First-principles data

Q: What does r²SCAN give for orthorhombic ZrBa$_{2}$O$_{3}$ [No. 71]?
A: The net magnetic moment μ is 0.0 μ_B/atom.